Formula, Theory, Remark, Result
amorphous (Hf0.59Si0.41)O2, r2SCAN with HSE06's shift, a learned potential made the glass, theoretical Tauc band gap 5.90 eV; real part of the refractive index at 633 nm 1.840
amorphous Hf82Al10Mg8 oxynitride with 15% N, r2SCAN with HSE06's shift, a learned potential made the glass, theoretical Tauc band gap 4.31 eV; real part of the refractive index at 633 nm 2.161
"amorphous germanium-tellurium-selenium-sulfur (47 at.% Ge, 29 at.% Te, 15 at.% Se and 9 at.% S)", r2SCAN with HSE06's shift, "a learned potential made the glass; this method failed a lab check: Tauc gap, between like materials", theoretical Tauc band gap 0.532 eV
amorphous (Zr0.42Hf0.35Si0.23)O2, r2SCAN with HSE06's shift, a learned potential made the glass, theoretical Tauc band gap 5.37 eV; real part of the refractive index at 633 nm 1.995
amorphous Sb38Ge8Te54, r2SCAN with HSE06's shift, "a learned potential made the glass; this method failed a lab check: Tauc gap, between like materials", theoretical Tauc band gap 0.483 eV
amorphous Hf-Zr-Al-O (cation ratio Hf:Zr:Al = 60:28:12), r2SCAN with HSE06's shift, a learned potential made the glass, theoretical Tauc band gap 5.27 eV; real part of the refractive index at 633 nm 2.099
amorphous Si-Hf-Al-O (cation ratio Si:Hf:Al = 50:40:10), r2SCAN with HSE06's shift, a learned potential made the glass, theoretical Tauc band gap 6.07 eV; real part of the refractive index at 633 nm 1.714
amorphous Hf-Ta-Al-O (cation ratio Hf:Ta:Al = 67:25:8), r2SCAN with HSE06's shift, a learned potential made the glass, theoretical Tauc band gap 5.01 eV; real part of the refractive index at 633 nm 2.095